First-principles data

Within HSE06, hexagonal Ba3AsN (space group P63/mmc, No. 194) is found to have a calculated band gap of 1.46 eV.
The (0 1 0) facet of monoclinic FeNiSi2 (space group P21, No. 4) (nonmagnetic calculation) was studied in r2SCAN, where its surface energy σ equals 2.01 J m⁻².
Within r2SCAN, monoclinic KSeO2F (space group P21/m, No. 11) is found to have a maximum zone-center phonon frequency without the nonanalytic correction of 908 cm⁻¹, a dominant Raman peak position (120–400 cm⁻¹ window) of 385 cm⁻¹, an absolute Raman efficiency of the dominant line in the 120–400 cm⁻¹ window of 327.8 10⁻⁹ per cm and steradian, a total Raman dS/dΩ (non-LO modes, 120–400 cm⁻¹) of 426.0 10⁻⁹ per cm and steradian and an area of the most intense Raman band in the 120–400 cm⁻¹ range as a percentage of the full-spectrum area of 47 %.
Within r2SCAN+rVV10, KNaH2 (space group P63/mmc) is found to have a density ρ of 1.52 g/cm3 and a crystal binding energy relative to isolated atoms of 1.95 eV per atom.